{"compound": "Nb dopant on the Hf site at the 180° (010) domain wall in orthorhombic Pca2_1 HfO2", "system": "tetragonal order retained and polar layers in registry across the DW, defect charge +1, site (0, 0, 0) of the nonpolar reference cell, 1 defect/53 Å² of DW", "method": "PBEsol on r2SCAN+rVV10 geometries", "remark": "not checked against measurements; uncorrected for its images' field, which can attract the wall", "energy of attraction between the defect and the domain wall (negative if they repel) [eV]": 0.213, "energy difference between the two domains (absolute value) [eV]": 0.001}